Calculated properties

Formula & System & Theory & Remark & Binding energy (positive if bound) relative to interstitial F 6.7 Å into the GaAs (Fermi level at the VBM of GaAs) [eV] & Binding energy (positive if bound) relative to interstitial F 6.7 Å into the GaAs (Fermi level at mid-gap of GaAs) [eV] & Binding energy (positive if bound) relative to interstitial F 6.7 Å into the GaAs (Fermi level at the CBM of GaAs) [eV] \\
\hline
arsenic dangling bond with three Ga neighbours plus an added F atom, near the interface of a HfO$_2$ on GaAs(110) stack & d = 0.9 Å into GaAs, measured from interface 1 (HfO$_2$ on the upper (110) face of GaAs) & HSE06 hybrid DFT & one site in one model; the site was built around H, so may be tight; a lower structure may be missing; the passivant doesn't stay bonded at the defect; the defect moves or rebonds away from this site; not checked against measurements & 1.60 & 1.97 & 1.97 \\